Calculated properties

[hybrid DFT (HSE06)] CdSnBr6 (space group P-3) (remark: doubtful: it includes the strain energy of another functional's geometry): energy relative to the R-3 order = -11.49 meV/atom
[DFT (r2SCAN)] CoPdO3 (cobalt palladium oxide) (space group R3, #146), R3 order with 62% unlike pairs: energy relative to the R-3 order = 16.26 meV/atom
[DFT (LDA)] ZnIrBr6 (zinc iridium bromide) (space group P3, #143) (remark: doubtful: it includes the strain energy of another functional's geometry): energy relative to the R-3 order = 17.48 meV/atom
[hybrid DFT (HSE06)] CdHfO3 (space group R32), R3 order with 12% unlike pairs: energy relative to the R-3 order = 176.7 meV/atom
[DFT (LDA)] NiAgSn6 (space group P3) (remark: doubtful: it includes the strain energy of another functional's geometry): energy relative to the R-3 order = 10.10 meV/atom
[mBEEF] CdLa2MnO6 (space group R3), R3 order with 57% unlike pairs (remark: doubtful: it includes the strain energy of another functional's geometry): energy relative to the R-3 order = 49.22 meV/atom
[DFT (LDA)] AuCuBr6 (gold copper bromide) (space group P-3, #147) (remark: doubtful: it includes the strain energy of another functional's geometry): energy relative to the R-3 order = 10.52 meV/atom